Computed values

Q: What does MACE-MPA-0 (machine-learned potential) give for AgCuPd3Sr (space group P63/mmc, No. 194)?
A: The bulk modulus is 86 GPa.

Task: estimate the AM05 result for a thin (100)-oriented layer of Sr4Sb2N (film thickness ~10 Å, plane indexed on the ordered lattice).
Answer: density of states within about 0.2 eV of the Fermi level 1.057 states/eV per atom

Q: What does TM give for Ti-site Fe (8-fold site) in Ti5Ge3 (space group P63/mcm, No. 193) (1 in every 20 substituted) (remark: doubtful)?
A: The net spin moment of the cell is 2.765 μB.

Q: What does DFT-LDA give for SrGe2I6 (space group C2/m, No. 12) (remark: doubtful: it includes the strain energy of another functional's geometry)?
A: The energy of formation is -1.12 eV per atom.

Task: estimate the DFT (PBEsol) result for Co2USi2 (space group Fmmm, No. 69).
Answer: density of states within about 0.4 eV of the Fermi level 1.660 states/eV per atom and largest spin moment on one atom 1.294 μB

Q: What does PET-OMat-S (machine-learned potential) give for AlScGe(100) (space group Cmcm, No. 63) (slab thickness = 3.9 Å)?
A: The surface energy is 1.16 J/m².

Task: estimate the optB88-vdW result for Cs2PoAt6 (space group Fm-3m, No. 225).
Answer: mean electron mass 0.22 electron masses

Q: What does PET-OMat-S (machine-learned potential) give for MgAg8In2 (space group C2/m)?
A: The energy of formation is -0.09 eV per atom.